Calculated properties

Calculations on BaSrScNbO$_{6}$ [P4/nmm, no. 129] with DFT-PBE (remark: doubtful: the cell and its end members may not have kept one structure) yield a formation energy referenced to the P4/mmm phases of Ba$_{2}$ScNbO$_{6}$ and Sr$_{2}$ScNbO$_{6}$ of 3.368 meV atom⁻¹.